Calculations on CF3 adsorbed on W(110) with rev-vdW-DF2 (remark: some starts fell apart, so it may be short-lived) yield a shortest bond from adsorbate F to surface W of 2.39 Å, a shortest bond from adsorbate C to surface W of 2.22 Å and a longest F-C bond length within the adsorbate of 1.46 Å.
With vdW-DF2, we obtain for HF adsorbed on bare WC(0001), ending in W (coverage 1.14 per nm², intact) a shortest bond from adsorbate F to surface W of 2.57 Å.